{"formula": "monoclinic hafnium dioxide", "sg": "P21/c", "case": "defect pair of a H interstitial and a H interstitial (H_i–H_i), total spin moment of 1 μB in the -1 charge state and 0 μB in the -2 charge state, with a metastable structure in the -2 charge state", "xc": "HISS", "remark": "one charge is never the lowest (negative U); the pair isn't bound at some charges", "mass-weighted displacement ΔQ between the charge states (-1/-2) [amu^½ Å]": 4.67, "largest displacement of an atom between the charge states (-1/-2) [Å]": 0.94}